Computed values

Task: estimate the transition-state theory on rev-vdW-DF2//r2SCAN+rVV10 (no better than guessing on published processes) result for the initial uptake of bis(ethylcyclopentadienyl)ruthenium after the inhibitor benzaldehyde (100 Pa; a layer with a one-molecule gap in each cell wherever it stays) on bare Ru(0001) versus methylated amorphous SiO2 (a model of SiOCH), with 2.8 Si-CH3 and 1.4 OH per nm² (precursor at 10 Pa) (remark: this method missed its lab check on sticking probabilities; first steps on ideal surfaces, not a film's selectivity; one patch of a glass that a learned potential made; the limits are for a further step that takes 1 s or no time; the slab may have a lower form; this approach missed its lab check on selectivity; uptake on Ru(0001) may be too high; uptake on SiOCH is rough).
Answer: lower limit of the common logarithm of the Ru(0001)-to-SiOCH uptake-rate ratio at 150 °C 19.0 and maximum log10 ratio of uptake rates, Ru(0001) over SiOCH, at 150 °C (upper bound) 21.9